Calculated properties

Crystal  System  Method  Remark  Electron affinity (from the bulk band edge, mean of both faces) [eV]
a free-standing (100) film of 8 cation layers cut from polar orthorhombic (Pca21) ZrO2  polar axis c, with 2 × (O replaced by 2 F) on each face per 26 Å² cell  r2SCAN+rVV10  not checked against measurements; the k-mesh can miss a band edge  5.00
vacuum-separated Hf0.5Zr0.5O2 (011) slab containing 8 cation layers and constructed from the monoclinic structure (space group P21/c)  layer-by-layer Hf/Zr alternation, 2 O per surface exchanged for F (2 F per O) in a 38 Å² cell  one-shot HSE06 on r2SCAN+rVV10 orbitals and geometries  not checked against measurements; the k-mesh can miss a band edge  4.94